SrPd3In2 in P6/mmm was studied in r2SCAN meta-GGA, where its CIELAB lightness equals 83, its CIELAB a* (+ red, − green) equals -2, its CIE b* equals 13 and its C* equals 13.

Within r2SCAN meta-GGA, Sc3ZrN4 in Cmmm is found to have an elastic stiffness C11 of 455 GPa, an elastic stiffness C12 of 112 GPa, an elastic stiffness C13 of 107 GPa, an elastic stiffness C22 of 459 GPa, an elastic stiffness C23 of 112 GPa and an elastic stiffness C33 of 461 GPa.